{"formula": "Ca2 Cu3 Ga1", "sg": "P6₃/mmc", "case": "neutral Ca_Ga center, 36-atom cell, from the pure elements", "xc": "r2SCAN", "formation energy [eV]": 2.90}
{"formula": "ordered GaP₀.₂Sb₀.₈", "sg": "I4̄", "case": "neutral Sb_P center, 40-atom cell, from the pure elements", "xc": "LDA", "remark": "doubtful: it includes the strain energy of another functional's geometry", "formation energy [eV]": 0.27}
{"formula": "Cu2MnGeS4", "sg": "Pmn21", "case": "neutral Ge vacancy, 32-atom cell, from the pure elements", "xc": "vdW-DF", "remark": "doubtful: it includes the strain energy of another functional's geometry", "formation energy [eV]": 1.76}
{"formula": "NbSi₂ (niobium disilicide)", "sg": "P3₁12", "case": "neutral V_Nb center, 27-atom cell, Si-rich", "xc": "r2SCAN", "formation energy [eV]": 2.62}
{"formula": "Ba2 Cu3 Pd1 Sb4", "sg": "P4̄m2", "case": "neutral V_Ba center, 30-atom cell, from the pure elements", "xc": "r2SCAN", "formation energy [eV]": 3.99}
{"formula": "Ge1 V6 W1", "sg": "Pm3̄", "case": "neutral v_W center, 32-atom cell, from the pure elements", "xc": "AM05", "remark": "doubtful: it includes the strain energy of another functional's geometry", "formation energy [eV]": 3.11}
{"formula": "Tl2Au4S3", "sg": "Pmmn", "case": "neutral H interstitial, 36-atom cell, from the pure elements", "xc": "MACE-MPA-0 (machine-learned potential)", "formation energy [eV]": 0.33}
{"formula": "Al1 Ru6 Ti5", "sg": "Immm", "case": "neutral Hᵢ center, 24-atom cell, from the pure elements", "xc": "HSE06", "remark": "doubtful: it includes the strain energy of another functional's geometry", "formation energy [eV]": 0.00}
{"formula": "Cu3 Ir2 Mo3", "sg": "R32", "case": "neutral V_Cu center, 32-atom cell, from the pure elements", "xc": "SOGGA", "remark": "doubtful: it includes the strain energy of another functional's geometry", "formation energy [eV]": 1.28}
{"formula": "ordered Sn₀.₅Ge₀.₅", "sg": "Cm", "case": "neutral V_Sn center (next to 3 Ge and 1 Sn), 36-atom cell, Ge-rich", "xc": "r2SCAN", "remark": "doubtful: a label or description may not fit the structure that was computed", "formation energy [eV]": 2.06}
{"formula": "Mg1 Rh4 Sr1", "sg": "F4̄3m", "case": "neutral V_Rh center, 24-atom cell, from the pure elements", "xc": "mBEEF", "remark": "doubtful: it includes the strain energy of another functional's geometry", "formation energy [eV]": 0.88}
{"formula": "ordered ZnS₀.₁₂₅Se₀.₈₇₅", "sg": "Cm", "case": "neutral V_Se center (site 3 of 5), 32-atom cell, from the pure elements", "xc": "r²SCAN+SOC", "remark": "doubtful: it includes the strain energy of another functional's geometry", "formation energy [eV]": 3.94}
{"formula": "TaSn2S4Se2", "sg": "P1", "case": "neutral Se vacancy (next to 1 Sn and 2 Ta), 36-atom cell, from the pure elements", "xc": "LDA", "remark": "doubtful: it includes the strain energy of another functional's geometry", "formation energy [eV]": 1.51}
{"formula": "Hf1 N1 Zr2", "sg": "Immm", "case": "neutral Oᵢ center, 36-atom cell, from the pure elements", "xc": "HSE06", "remark": "doubtful: it includes the strain energy of another functional's geometry", "formation energy [eV]": -5.08}
{"formula": "YSc2Zn", "sg": "P4mm", "case": "neutral Sc vacancy (4-fold site), 32-atom cell, from the pure elements", "xc": "r2SCAN", "formation energy [eV]": 1.97}
{"formula": "Cu1 Pt6 Zr1", "sg": "P4/mmm", "case": "neutral Cu_Pt center (next to 4 Cu and 8 Pt), 32-atom cell, from the pure elements", "xc": "HSE06", "remark": "doubtful: it includes the strain energy of another functional's geometry", "formation energy [eV]": 0.07}
{"formula": "C3 Nb1 Ta3 V2", "sg": "Cm", "case": "neutral vanadium self-interstitial, 27-atom cell, from the pure elements", "xc": "r²SCAN+SOC", "remark": "doubtful: it includes the strain energy of another functional's geometry", "formation energy [eV]": 4.18}
{"formula": "Ti5TaIr2", "sg": "P-4m2", "case": "neutral Ti-on-Ta antisite, 32-atom cell, from the pure elements", "xc": "HSE06", "remark": "doubtful: it includes the strain energy of another functional's geometry", "formation energy [eV]": 0.04}
{"formula": "Ca1 Ge2 Mg1 Rh2", "sg": "C2/m", "case": "neutral V_Mg center, 24-atom cell, from the pure elements", "xc": "PBEsol", "formation energy [eV]": 1.58}
{"formula": "N1 Sn1 Ti3", "sg": "Cmcm", "case": "neutral V_Sn center, 30-atom cell, from the pure elements", "xc": "PET-OMAD-S (machine-learned potential)", "formation energy [eV]": 2.67}
{"formula": "In1 Ir2 Ti2", "sg": "P4/mbm", "case": "neutral In_Ir center, 40-atom cell, from the pure elements", "xc": "mBEEF", "remark": "doubtful: it includes the strain energy of another functional's geometry", "formation energy [eV]": 1.26}
{"formula": "AuBi2Te", "sg": "R-3m", "case": "neutral Au-on-Bi antisite, 28-atom cell, from the pure elements", "xc": "vdW-DF", "remark": "doubtful: it includes the strain energy of another functional's geometry", "formation energy [eV]": -0.33}
{"formula": "Hf1 O6 Pb2 Ti1", "sg": "Cm", "case": "neutral V_O center (site 1 of 4), 30-atom cell, from the pure elements", "xc": "SevenNet-l3i5 (machine-learned potential)", "formation energy [eV]": 4.72}
{"formula": "Zr8In2C3N3", "sg": "P-3m1", "case": "neutral N vacancy (site 2 of 2), 48-atom cell, from the pure elements", "xc": "optB88-vdW", "remark": "doubtful: it includes the strain energy of another functional's geometry", "formation energy [eV]": 4.86}
{"formula": "Hf1 N5 Ti3 Zr1", "sg": "R3m", "case": "neutral V_Hf center, 40-atom cell, from the pure elements", "xc": "PBEsol", "formation energy [eV]": 2.92}
{"formula": "Ti2V11", "sg": "R-3m", "case": "neutral Ti vacancy, 52-atom cell, V-rich", "xc": "r2SCAN", "formation energy [eV]": 3.99}
{"formula": "Bi2 I1 In1 Se4", "sg": "C2/m", "case": "neutral In_Bi center, 24-atom cell, from the pure elements", "xc": "r²SCAN+SOC", "remark": "doubtful: it includes the strain energy of another functional's geometry", "formation energy [eV]": -0.09}
{"formula": "Al6 B1 P7", "sg": "R3m", "case": "neutral V_P center (site 4 of 7), 56-atom cell, from the pure elements", "xc": "r2SCAN", "remark": "doubtful", "formation energy [eV]": 4.41}
{"formula": "hexagonal Ge₂Bi₂Te₅", "sg": "P3̄m1", "case": "neutral V_Te center (next to 3 Ge), 36-atom cell, from the pure elements", "xc": "LDA", "remark": "doubtful: it includes the strain energy of another functional's geometry", "formation energy [eV]": 2.02}
{"formula": "GdMn4Cu3O12", "sg": "Im-3", "case": "neutral Mn-on-Cu antisite, 40-atom cell, from the pure elements", "xc": "PBEsol", "formation energy [eV]": -1.77}
{"formula": "Nb2 O6 Sr1 Ti2", "sg": "P4/mmm", "case": "neutral V_Nb center, 33-atom cell, from the pure elements", "xc": "PBEsol", "formation energy [eV]": 2.22}
{"formula": "Ag3 Ba2 Mg1 Zn4", "sg": "P4̄m2", "case": "neutral Agᵢ center, 30-atom cell, from the pure elements", "xc": "HSE06", "remark": "doubtful: it includes the strain energy of another functional's geometry", "formation energy [eV]": 0.69}